Simulation summary

At the r2SCAN meta-GGA level, InGaAlP3 in Cm (+0.8% biaxial strain in the (100) plane) shows a harmonic average of the effective mass of holes over crystal directions of 0.275 m₀, an energy difference ΔE with respect to the unstrained lattice of 1.447 meV atom⁻¹ and an average in-plane stress (tensile positive) of 1.352 GPa.